Within DFT (r2SCAN), Mo$_2$Pd$_3$Pt$_2$ intermetallic in C2/m, monoclinic is found to have an electrons per atom (filled shells, Mo 4d) of 5.1, a band centre from the Fermi level (filled shells, Mo 4d) of -2.77 eV, an electrons per atom (filled shells, Pd 4d) of 9.2, a band centre from the Fermi level (filled shells, Pd 4d) of -3.32 eV, an electrons per atom (filled shells, Pt 5d) of 8.9 and a band centre from the Fermi level (filled shells, Pt 5d) of -3.77 eV. W$_2$Co$_5$Rh intermetallic in Amm2, orthorhombic was studied in DFT (r2SCAN), where its shear modulus equals 131 GPa, its Young's modulus equals 334 GPa, its Poisson ratio equals 0.28, its density equals 13.2 g/cm³, its hydrostatic bulk modulus equals 251 GPa and its universal anisotropy index equals 0.16.